Simulation summary

Within DFT (r2SCAN), Ag3P11 (Cm) is found to have a static permittivity of 11.0.

CCs3O8V (Cm) was studied in DFT (r2SCAN), where its static permittivity equals 7.0.

LiBiF6 (lithium hexafluorobismuthate) (R-3) was studied in DFT (r2SCAN), where its static permittivity equals 5.8.

ordered CuGa0.5Al0.5Se2 (I-42m) was studied in DFT (r2SCAN), where its static permittivity equals 10.4.

ClNa3O4W (P4/nmm) was studied in DFT (r2SCAN), where its static permittivity equals 5.7.

Within DFT (r2SCAN), AuO (P21/c) is found to have a static permittivity of 12.3.

Ba2O6RhTa (P63/mmc) was studied in DFT (r2SCAN), where its static permittivity equals 24.7.

AlGaMgS4 (Imma) was studied in DFT (r2SCAN), where its static permittivity equals 12.0.